Th2Ge2AsTe (P4/nmm, no. 129)
functional: r2SCAN meta-GGA
magnetic moment: 0.00 μB/atom

ZrZn3 (Fm-3m)
functional: r2SCAN meta-GGA
magnetic moment: 0.00 μB/atom

Y2BiN (Cmcm, no. 63)
functional: r2SCAN meta-GGA
magnetic moment: 0.00 μB/atom

Hg2AsCl (Pmma)
functional: r2SCAN+rVV10
magnetic moment: 0.00 μB/atom